Calculated properties

r²SCAN predicts that interstitial S diffusion in B4 ZnO (path: the lowest for long-range travel, charge 0) (remark: a rival form or path lies close; not checked against measurements) has a diffusion barrier at -1.5% volume change under isotropic (hydrostatic) strain of 0.796 eV, a diffusion barrier at +1.5% volume change under isotropic (hydrostatic) strain of 0.789 eV, an activation energy for migration under +2% biaxial strain in the (001) plane of 0.720 eV, a migration energy at -1% strain under uniaxial stress along [100], most favorable orientation of 0.778 eV and a migration energy at +1% strain under uniaxial stress along [100], most favorable orientation of 0.775 eV.